Crystal  Symmetry  System  Functional  Ionisation energy [eV]
(110) HgNa2O2 surface  I4/mmm  7.4 Å film  DFT (PBE)  4.82